Simulation summary

Crystal & Space group & Case & Theory & Remark & Result \\
\hline
anatase TiO2 & I41/amd & Cr on Ti's site, net spin 1 μB at charge +3 and 2 μB at charge +2 & DD-r²SCAN & the same atoms are lower as another defect; the spin is unsure; the host itself traps this carrier about as well & (3+/2+) CTL above the VBM 0.74 eV; (3+/2+) CTL below the CBM 3.23 eV \\
amorphous In-Zn-O with In:Zn = 1:1 & - & O atom (bonded to 4 In; 2.93 Å from the defect) at interstitial H (charge -1; as a hydroxyl; nearest metals In at 2.6 Å, Zn at 2.6 Å, In at 2.6 Å, In at 2.9 Å and Zn at 2.9 Å) & r2SCAN & such values missed their lab check; a learned potential made the glass; metals trap two of the electrons, and in HSE06 such forms are almost never as stable as charge +1; includes a lasting rearrangement of the glass & ¹⁷O quadrupolar coupling constant C_Q 1.84 MHz; EFG asymmetry parameter η 0.61 \\
amorphous indium gallium zinc oxide with an atomic ratio of In:Ga:Zn = 3:1:2 & - & Zn atom (bonded to 3 O; to 4 O without the defect; 2.76 Å from the defect) at an O vacancy holding two H (charge 0; as two H on metals; the missing O was bonded to 2 In, 1 Ga and 1 Zn; nearest metals In at 2.0 Å, In at 2.2 Å, Ga at 2.3 Å, Zn at 2.8 Å and Ga at 3.3 Å) & HSE06 on r²SCAN geometries & such values missed their lab check; a learned potential made the glass; includes a lasting rearrangement of the glass & ⁶⁷Zn quadrupolar coupling constant C_Q 49.0 MHz \\
bare Co(0001) & - & C atom (in C2H5Zn; bonded to 3 H and C) of the adsorbed product of the step ZnEt2 → ZnEt* + Et*, coverage 1.19 per nm² & r²SCAN on r²SCAN+rVV10 geometries & the product may have lower forms; the hole is probably overscreened in this small cell; a charge-transfer final state, so the main line may lie higher & Bader charge on core-ionised C, counting the hole's positive charge -1.08 e; extra electrons in the adsorbate's Bader volumes with the core hole relative to the ground state (overestimate of charge transfer) 0.60 \\
amorphous indium gallium zinc oxide with an atomic ratio of In:Ga:Zn = 3:2:1 & - & O atom (bonded to 4 In; 3.77 Å from the defect) at interstitial H (charge +1; as a hydroxyl; nearest metals Ga at 2.2 Å, Ga at 2.4 Å, Zn at 2.5 Å, In at 3.0 Å and In at 3.0 Å) & HSE06 on r²SCAN geometries & such values missed their lab check; a learned potential made the glass; the sign means little, as η is near 1 & ¹⁷O quadrupolar coupling constant C_Q 2.54 MHz \\
amorphous In-Zn-O with In:Zn = 1:5 & - & O atom (bonded to 4 Zn; 3.53 Å from the defect) at interstitial H (charge +1; as a hydroxyl; nearest metals In at 2.5 Å, Zn at 2.5 Å, Zn at 2.6 Å, Zn at 2.8 Å and Zn at 2.8 Å) & r2SCAN & not checked against measurements; a learned potential made the glass; includes a lasting rearrangement of the glass; without the cell's charged background, about 0.2 eV higher per unit of positive charge; with the core hole its sign may differ & O 1s binding energy shift in the initial-state approximation, relative to the O mean in the pristine film 0.26 eV; initial-state chemical shift of the O 1s XPS binding energy from the same atom's defect-free value 0.89 eV \\
wurtzite GaN alloyed with Sr and Zr at 25% and 25% of the cation sites, respectively & - & stress-free, one quasi-random Ga24Sr12Zr12N48 cell, lowest unconstrained path found for polarization reversal in 48 formula units & r²SCAN+rVV10 & - & volume per cation site at the transition state 28.93 Å^3; lattice parameter ratio c/a of the transition-state structure 1.550; computed bandgap energy (at the transition state) 1.51 eV \\
HfS2 (P-3m1) with Re replacing 2.08% of the Hf atoms, i.e. 3.1×10²⁰ Re atoms per cm³ & - & bulk layered crystal, periodic array of neutral dopants, at the undoped r2SCAN+rVV10 lattice, no spin-orbit coupling & r²SCAN on r²SCAN+rVV10 geometries & not checked against measurements & total magnetic moment per dopant 3 μ_B; magnetisation projected onto the Re atom 2.12 μ_B; spin magnetic moment on the atoms coordinating Re 0.24 μ_B \\
ferroelectric orthorhombic HfO2 & - & substitutional Co impurity at the Hf site (CoHf), with the pure elements as reservoirs & r²SCAN with HSE06 band edges & not checked against measurements & formation energy (E_F = E_g/2) 7.71 eV; favoured charge state with the Fermi energy at the middle of the band gap -2 e \\
interface between Si2N2O and Si(001) & - & Si dangling bond (backed by three Si, a centre of the Pb family) with N in place of the Si near the interface, 0.9 Å into the Si from interface 1 & HSE06 & one site in one model; a metastable level; the defect moves or rebonds away from this site; a nearby site is lower; a lower state of another sort isn't counted; this method missed its lab check & (+2/+1) charge transition level above the Si VBM 0.95 eV \\
bare C54-TiSi2(001) & - & surface Ti atom (bonded to 8 Si, and to N of the adsorbate; 0.1 Å above the adsorbate-free surface's top heavy atom; one of 2 alike) beside intact adsorbed HfCp(NMe2)3, coverage 0.64 per nm² & RPBE ΔSCF on r²SCAN+rVV10 geometries & its lab check passed, but had no case like this; the thin slab distorts; the surface is metastable, as it has a lower form; partly dissociated, with a bond stretched by over 18%; its calibration, in a metal, may not carry over; at best metastable, as a reacted form is lower & BE(Ti 2p3/2) relative to the Fermi edge with single-line experimental calibration 454.07 eV \\
bond scission in MoF5* yielding MoF4* + F* on Si-terminated Mo3Si(110) after adsorption of an additional 17.7 Si atoms nm⁻² & - & 1.35 nm² cell & rev-vdW-DF2 & this method missed its lab check on clean surfaces' barriers; the surface itself rearranges; the barrier may be too high, as the path starts above the reactants' lowest state; the search may have missed a lower arrangement of the layer; the barrier may be too low, as DFT didn't follow the whole path & transition-state energy relative to the adsorbed reactant 0.38 eV; reverse activation barrier from the separately adsorbed products 0.92 eV \\
reaction Rh(Cp)* → Rh* + (Cp)* on Rh(100) & - & - & rev-vdW-DF2 & this method puts whole depositions too far uphill & ΔE_rxn (species adsorbed separately) -0.43 eV \\
bare hexagonal La2O3(0001) & - & surface O atom (bonded to H and 3 La; 0.5 Å above the adsorbate-free surface's top heavy atom) beside reacted HF (split into F (on La) and H (on O)), coverage 0.83 per nm² & PBEsol ΔSCF on r²SCAN+rVV10 geometries & its lab check passed, but had no case like this; other products may be lower; a little less sure, as it converged slowly & O 1s core ionization energy (relative to the vacuum level of the surface with no adsorbate, calibrated using one experimental peak) 535.91 eV \\
Si–CMe3 bond dissociation in gas-phase Si(CMe3)F3, giving SiF3 + CMe3 & - & - & CCSD(T)//ωB97X-D3(BJ) & not checked against measurements & BDE at 0 K 3.98 eV \\
initially bare MgO(100), with O replaced by 2 Cl at 2.8 per nm² & - & recoil ejection of Mg from the surface, kick along the outward normal to the Mg atom, which has 1 Mg-O and 3 Mg-Cl bonds to the surface and lies 0.40 Å below the highest atom, 1.41 nm² cell at 0 K, one trajectory after a recoil of 11.14 eV & r²SCAN molecular dynamics & - & potential energy change ΔV at 5.77 fs along the trajectory 0.40 eV; potential energy change ΔV at 11.7 fs along the trajectory 1.16 eV; potential energy change ΔV at 16.88 fs along the trajectory 2.21 eV; potential energy change ΔV at 23.71 fs along the trajectory 3.94 eV; potential energy change ΔV at 31.72 fs along the trajectory 5.80 eV; potential energy change ΔV at 39.74 fs along the trajectory 7.00 eV \\
TiB2 & P6/mmm & F at a vacancy trap on the B sublattice, F next to 3 Ti and 4 B & r2SCAN & rough, from a coarse k-mesh & trace of the relaxation volume tensor 7.6 Å^3 \\
a-InGaZnO4 with OH coverage of 6.9 nm⁻² & - & surface O atom (bonded to Zn and Ga, and to Ti of the adsorbate; 0.5 Å below the adsorbate-free surface's top heavy atom) beside the adsorbed product of the step O-Ti(NMe2)3* + H2O → O-Ti(NMe2)2(OH)* + HNMe2 (earlier: Ti(NMe2)4 binds at O-H and loses NMe2 as HNMe2), coverage 0.86 per nm² & r²SCAN ΔSCF on r²SCAN+rVV10 geometries & its lab check passed, but had no case like this; one small patch, and a learned potential made the glass; the surface is metastable, as it has a lower form; the product may have lower forms & O 1s core ionization energy (relative to the vacuum level of the surface with no adsorbate, calibrated using one experimental peak) 534.61 eV; O 1s binding energy shift relative to the substrate peak 0.07 eV; O 1s CLS in the initial-state approximation, relative to the substrate peak -0.11 eV; O 1s final-state shift vs. the substrate line 0.18 eV \\
elementary step SiH3Cl* → SiH3* + Cl* on the Si termination of NbSi2(10-12) at 5.2 nm⁻² I precoverage & - & 1.53 nm² cell & harmonic transition-state theory on rev-vdW-DF2 & this method missed its lab check on clean surfaces' barriers; the layer rearranges into a higher form than its reference, and a lower one may exist; an adsorbed state may be short-lived; the saddle has no imaginary mode on a rigid slab; the surface itself rearranges & log10(k_rev/s⁻¹) at 300 °C, per site at unit coverages 3.5 \\
diamond(100)-(2×1), with one F on each dimer atom & - & etch step F(g) → F (on the site's own C), with the surface's C-C parted (the first reaction of F• near the C-C back bond of (*C)2(*CF)CF), 1.01 nm² cell & r²SCAN+rVV10 & - & new C–F bond length in the product 1.35 Å \\
glassy Ga2O3 & - & O atom (bonded to 3 Ga; 2.81 Å from the defect) at an O vacancy (charge +2; the missing O was bonded to 3 Ga; nearest metals Ga at 2.4 Å, Ga at 2.7 Å, Ga at 2.8 Å, Ga at 3.0 Å and Ga at 3.0 Å) & HSE06 on r²SCAN geometries & such values missed their lab check; a learned potential made the glass & ¹⁷O quadrupolar coupling constant C_Q 5.25 MHz \\
SiC & P6_3mc & wurtzite structure & RPBE & - & a-axis length 3.105 Å; unit-cell parameter c 5.096 Å \\
monoclinic As2Se3 & - & substitutional Cd impurity at the As site (CdAs), on the 4e site with 3 Se neighbours at a mean 2.42 Å & DD-RSH-CAM & a charge may not be stable; this method missed its lab check & (3+/+) CTL above the VBM 0.22 eV; (3+/+) CTL below the CBM 1.93 eV \\
atomic F adsorbed on Ru/Si-terminated CsCl-type RuSi(110) precovered with 15.4 F per nm² & - & 0.97 nm² cell & RPBE//rev-vdW-DF2 & the same calculation in rev-vdW-DF2 missed its lab check on clean surfaces; the surface itself rearranges; the layer rearranges into a lower form than its reference; an adsorbed state may be short-lived; the layer has a lower arrangement that the search missed; the search may have missed a lower arrangement of the layer; may include a further rebuilding of the surface; the layer is metastable & adsorption energy (negative values indicate binding) -3.29 eV \\